First-principles data

## sodium rhodium fluoride NaRhF₆ in Fm3̄m, No. 225, (001) face, 12.5 Å thin film
r²SCAN results
remark: doubtful: the run may have ended in a false, metastable or unconverged electronic or spin state
workfunction: 7.95 eV

## Ba-Ca-Au compound Ba₂CaAu in R3m, No. 160, (112̄0) face, 6.7 Å thin film
GGA-PBEsol results
workfunction: 2.59 eV